Computed values

ωB97X-D3(BJ) run on product complex for the gas-phase ligand-exchange reaction Co(CH2CHCH2)(CO)3 + AlH3 → CoH(CO)3 + AlH2(CH2CHCH2), multiplicity = 1 finished: entropy at 298 K and 1 bar relative to the separated reactants = -127.4 J/(mol K), Co-Al distance (additional bond between the two reactants) = 2.39 Å, Co-Al Mayer bond order (additional bond between the two reactants) = 0.51, Co-H distance (additional bond between the two reactants) = 1.60 Å, Co-H Mayer bond order (additional bond between the two reactants) = 0.42, total Hirshfeld charge on the first reactant's atoms = -0.12 e
PW6B95-D3(BJ)//ωB97X-D3(BJ) run on formation of Al(CH2)(CH3)Cl and H2O from Al(CH3)2Cl and OH via gas-phase abstraction finished: reaction enthalpy at 298 K = -74.1 kJ/mol
optB88-vdW//rev-vdW-DF2 run on HfZn22 in Fd-3m (remark: not checked against measurements) finished: harmonic enthalpy of formation at 298 K = -0.037 eV/atom
r2SCAN ΔSCF on r2SCAN+rVV10 geometries run on bare Mo(110), Zr atom (bonded to 4 N) of intact adsorbed Zr(NMe2)4, coverage 0.89 per nm² (remark: not checked against measurements; less sure for a transition metal in a compound) finished: core-level Zr 3d5/2 binding-energy shift (relative to Zr bonded to 4 N in gaseous Zr(NMe2)4, after adding the adsorbate-free surface's work function) = -0.77 eV, initial-state part of the Zr 3d5/2 shift (relative to Zr bonded to 4 N in gaseous Zr(NMe2)4, after adding the adsorbate-free surface's work function) = 1.88 eV, final-state (screening) part of the Zr 3d5/2 shift (relative to Zr bonded to 4 N in gaseous Zr(NMe2)4, after adding the adsorbate-free surface's work function) = -2.65 eV
rev-vdW-DF2 run on reaction Sc(cyclo[CCHCHCHCH])* → Sc* + cyclo[CCHCHCHCH]* on Al/Sc-terminated Al3Sc(111) precovered with 10.3 N per nm², 1.16 nm² surface supercell (remark: this method puts whole depositions too far uphill; the surface itself rearranges; the layer rearranges into a higher form than its reference, and a lower one may exist; may include a further rebuilding of the surface) finished: reaction energy (each species adsorbed separately) = -0.15 eV
GGA-PBEsol run on rutile-phase TiO2, (001) film strained to 25% of the lattice mismatch with IrO2, space group P42/mnm, ideal rutile axes with a ≤ b (remark: the same calculation in PBEsol on the r2SCAN+rVV10 structure missed its lab check) finished: optical permittivity along a = 7.42, optical permittivity along b = 7.42, optical permittivity along c = 8.81
HSE06 hybrid DFT run on tetragonal germanium(IV) oxide, F at an interstitial site (F_{i}) (remark: a lower state may be missing; a charge may not be stable; a further charge may be stable; this method missed its lab check) finished: highest stable charge = 1 e
binary-encounter-Bethe (BEB) theory on Hartree-Fock orbitals with an ωB97M-V threshold run on gaseous IrHCl3, name: trichlorohydridoiridium (remark: not checked against measurements; its ionization threshold is unsure; Hartree-Fock's electronic state may differ from DFT's) finished: electron-impact ionization rate coefficient (Maxwellian electrons, kT = 2 eV) = 2.1e-16 m³/s, electron-impact ionization rate coefficient (Maxwellian electrons, kT = 3 eV) = 2.1e-15 m³/s, electron-impact ionization rate coefficient (Maxwellian electrons, kT = 5 eV) = 1.6e-14 m³/s, electron-impact ionization rate coefficient (Maxwellian electrons, kT = 10 eV) = 9.1e-14 m³/s
a collision-limit estimate on ωB97M(2)//PBE0-D3(BJ) run on gas-phase reaction TaH4 → TaH3 + H (remark: not checked against measurements; spin-orbit coupling is treated only roughly) finished: log10 of an upper bound on the high-pressure rate constant in s⁻¹ (200 °C) = -16.7, log10 of an upper bound on the high-pressure rate constant in s⁻¹ (300 °C) = -10.9, log10 of an upper bound on the high-pressure rate constant in s⁻¹ (400 °C) = -6.8
PBEsol (partly with r2SCAN force constants) + T-matrix and Boltzmann transport run on cubic boron monoarsenide in No. 216, Si substituting for As (SiAs), net charge -1 per defect, number density 1 x 10^20/cm^3, scattering by free charge carriers excluded (remark: the same calculation in r2SCAN missed its lab check on dopants that give free carriers) finished: mean phonon-defect scattering rate (1.5 THz) = 0.091 ns⁻¹, mean phonon-defect scattering rate (2 THz) = 0.28 ns⁻¹, mean phonon-defect scattering rate (3 THz) = 1.4 ns⁻¹, mean phonon-defect scattering rate (4 THz) = 6.9 ns⁻¹, mean phonon-defect scattering rate (6 THz) = 45 ns⁻¹, mean phonon-defect scattering rate (8 THz) = 46 ns⁻¹
r2SCAN+rVV10 run on anatase-type TiO2–HfO2 superlattice with (001) stacking, 1 and 1 cation planes in turn, stress-free, space group C2, the ideal anatase cell's axes a ≤ b (remark: not checked against measurements) finished: mean polar displacement of Ti along a = 0.098 Å, mean polar displacement of Ti along b = 0.098 Å, mean polar displacement of Ti along c = 0.000 Å
r2SCAN + T-matrix and Boltzmann transport run on cubic diamond (carbon), F substitutional (FC), defect charge +2, spin moment 1 μ_B, 1×10²⁰ defects per cm³, phonon-electron scattering not included (remark: this method missed its lab check on dopants that give free carriers; leaves out scattering by the defect's spin or reorientation) finished: lattice thermal conductivity at 300 K (with only the defect's mass change) = 1620 W/(m K), lattice thermal conductivity at 300 K (with only the defect's force-constant change) = 658 W/(m K)
r2SCAN+rVV10 run on antipolar orthorhombic Pbca HfO2 with cation fractions of 3.12% aluminum and 3.12% tantalum, unstressed, disorder represented by a single Hf30AlTaO64 quasirandom cell finished: mean Bader charge of Al = 2.60 e, mean Bader charge of Hf = 2.73 e, mean Bader charge of Ta = 3.04 e, mean Bader charge of O = -1.37 e
rev-vdW-DF2 run on Ru(cyclo[C(CHCH3)CHCHCHCHCH])(chd) adsorbed on Ru(0001), chd: 1,3-cyclohexadiene finished: shortest bond from adsorbate Ru to surface Ru = 2.36 Å, shortest bond from adsorbate C to surface Ru = 2.18 Å, shortest bond from adsorbate H to surface Ru = 1.98 Å, Ru-C bond length within the adsorbate = 2.10 Å, longest C-C bond length within the adsorbate = 1.53 Å, C-H bond length within the adsorbate = 1.14 Å
GGA-PBEsol run on OH-terminated α-cristobalite SiO2(101) with 4.9 single Si-OH groups per nm², band of the O-H stretch of OH bonded to Si (3 modes per cell) at the reacting site before the step O-H* + HfBr4 → O-HfBr3* + HBr, 1.6 nm² supercell (remark: not checked against measurements; rough, from few k-points) finished: infrared intensity (per cell, summed over both in-plane directions) = 1200 km/mol
ωB97M-V//ωB97X-D3(BJ) run on the gas-phase dissociation SnCl4(PMe3) → SnCl3(PMe3) + Cl (remark: not checked against measurements) finished: bond dissociation energy at 0 K = 3.38 eV
ωB97X-D3(BJ) run on gaseous SiCl3(OtBu)⁺, doublet, cation of: (tert-butoxy)trichlorosilane finished: largest Cl-Si-O angle = 108 degrees
r2SCAN+rVV10 run on one Sc atom on free-standing graphene with a divacancy whose 4 rim atoms each carry one H, at the transition state for passing through (remark: the spin state depends on the k-mesh) finished: Hirshfeld moment of Sc = 0.00 μB, net spin moment = 0 μB
r2SCAN meta-GGA run on non-crystalline In–Ga–Zn oxide with [In]:[Ga]:[Zn] = 1:2:1, Ga atom (bonded to 4 O; 3.37 Å from the defect) at interstitial H (charge +1; as a hydroxyl; nearest metals Zn at 2.4 Å, In at 2.6 Å, In at 2.6 Å, Ga at 2.9 Å and Ga at 3.0 Å) (remark: such values missed their lab check; a learned potential made the glass; the sign means little, as η is near 1) finished: quadrupole coupling C_Q of ⁷¹Ga = 12.7 MHz, field-gradient asymmetry η = 0.91
r2SCAN meta-GGA run on CaGaSn in P63/mmc, r2SCAN structure finished: ballistic conductance per area (across the (0001) plane) = 0.0801 ×10¹⁵ S/m², ballistic conductance per area (across the (10-10) plane) = 0.0703 ×10¹⁵ S/m², ballistic conductance per area (across the (11-20) plane) = 0.0680 ×10¹⁵ S/m², ballistic conductance per area (across the (10-11) plane) = 0.0716 ×10¹⁵ S/m²
transition-state theory on HSE06-D3(BJ)//r2SCAN+rVV10 run on Ge(110), with one H on each top Ge atom, etch step (*Ge)(*GeH)2GeH + HF(g) → (*GeH)2GeHF + *GeH (HF breaking the Ge-Ge back bond), 1.36 nm² cell (remark: r2SCAN+rVV10 missed its lab check on barriers) finished: log10 of the rate of crossing the barrier in s⁻¹ (from the gas at 1 Torr, per free site, 25 °C) = -25.8, log10 of the rate of crossing the barrier in s⁻¹ (from the gas at 1 Torr, per free site, 250 °C) = -13.3, log10 of the rate of crossing the barrier in s⁻¹ (from the gas at 1 Torr, per free site, 600 °C) = -6.6, log10 of the rate constant of crossing the barrier in s⁻¹ (from the adsorbed state, 25 °C) = -19.0
ωB97M-V//ωB97X-D3(BJ) run on gaseous ZnCl(NCMe), name: (acetonitrile)chlorozinc (remark: not checked against measurements) finished: adiabatic ionization energy = 5.77 eV
HSE06 hybrid DFT run on monoclinic HfO2 in P21/c, Ru on Hf's site, charge +2, spin 1, about C1 symmetry, nucleus: O with 1 Ru at 1.91 Å and 2 Hf at 2.19 Å, 1.91 Å from the atom with the most spin finished: principal ¹⁷O hyperfine value (smallest in size) = -0.62 MHz, principal ¹⁷O hyperfine value (middle in size) = 11.6 MHz, principal ¹⁷O hyperfine value (largest in size) = -37.1 MHz, core-polarization part of the isotropic ¹⁷O hyperfine coupling = 14.5 MHz
r2SCAN-D4//ωB97X-D3(BJ) run on Cl-atom loss on electron ionization of gaseous CuCl(PF3) (products: Cu(PF3)⁺ + Cl + 2 e⁻) (remark: not checked against measurements) finished: thermochemical threshold energy at 0 K = 11.80 eV
transition-state theory on r2SCAN+rVV10 run on Si36F8O68 model of FSG (SiOF) containing 7 atom % F, one HCl molecule, one amorphous cell, at its Si11O11 ring bottleneck, nearest atom 1.74 Å from the center in the gas-free matrix, minimum penetrant–matrix distance H–O 1.82 Å (remark: not checked against measurements; the glass is a bond-switching model; may hold only below about 10^5 Pa; uncertain by an order of magnitude or more; a real film may be far more permeable) finished: log10 of the permeability in mol/(m s Pa) (that cell's, dilute gas, 25 °C) = -33.3
r2SCAN+rVV10 run on Si32P4O74 model of phosphosilicate glass with one phosphorus atom per eight silicon atoms, one NH3 molecule, limiting constriction of one cell, 11 Si/1 P/12 O ring, centered 1.79 Å from the closest atom of the pristine network, d_min(N–Si) = 1.94 Å (remark: the glass is a bond-switching model) finished: length of the hop over the barrier = 3.5 Å, largest net move of an atom of the glass in the hop over the barrier = 0.4 Å, barrier of that single hop from its shallower side (at coarser settings) = 0.37 eV, barrier of that single hop from its deeper side (at coarser settings) = 0.74 eV
ωB97M-V/SMD//B3LYP-D4 run on intermediate in the aqueous oxidation of the Si-Si bond of Si(AsH2)(SiH3)(OH)-SiH3 (a cluster model of silicon with arsenic) by HO2⁻, 3 further explicit waters, etchant at 1 mol/L, multistep oxidation; at this point: adduct finished: Si-Si Wiberg bond order (bond to the leaving group) = 0.91, intrinsic atomic orbital charge on the central Si = 0.88 e, intrinsic atomic orbital charge on the leaving Si = 0.32 e
ωB97M-V//ωB97X-D3(BJ) run on gaseous Y(SH)2⁺, cation of: bis(sulfanyl)yttrium finished: ground-state spin multiplicity = 1
rev-vdW-DF2 run on substitutional Mg at a site 4.6 Å below the Nb(110) surface finished: height of Mg above the clean surface's top atoms = -4.54 Å, displacement of Mg from the lattice site = 0.04 Å, distance from Mg to the nearest Nb = 2.91 Å, Bader charge of Mg = 1.41 e, largest displacement of a host atom = 0.09 Å
r2SCAN meta-GGA run on GaAs in F-43m, in uniaxial strain normal to (111), lateral lattice held finished: lowest phonon frequency (over a small supercell's wavevectors without the translations, negative if imaginary, at 9% tensile strain) = 2.21 THz, lowest phonon frequency (over a small supercell's wavevectors without the translations, negative if imaginary, at 12% tensile strain) = 1.93 THz
LAK ΔSCF on r2SCAN geometries run on amorphous InGaZnO4 quenched at 270 K/ps, Zn atom (neighbours O at 1.95, 2.01 and 2.08 Å; H at 1.64 Å; nearest metal Zn at 3.01 Å; 1.64 Å from the defect) at interstitial H (charge -1; as H on metal; nearest metals Zn at 1.6 Å, Zn at 1.8 Å, In at 2.7 Å, Zn at 3.2 Å and Zn at 3.6 Å) (remark: not checked against measurements; a learned potential made the glass; the structure isn't a minimum in HSE06; usually not the lowest form at this charge; without the cell's charged background, about 0.2 eV higher per unit of positive charge) finished: core-level Zn 2p binding-energy shift (relative to its element's mean in the defect-free film) = -0.07 eV
scalar-relativistic MP2 run on an isolated pair of neutral Cr and Zn atoms, lowest electronic state found, relative to the separate atoms (remark: not checked against measurements) finished: interaction energy (0.25 Å apart) = 7781.3 eV, interaction energy (0.3 Å apart) = 5035.2 eV, interaction energy (0.35 Å apart) = 3443.9 eV, interaction energy (0.4 Å apart) = 2444.5 eV, interaction energy (0.45 Å apart) = 1690.5 eV, interaction energy (0.5 Å apart) = 1187.3 eV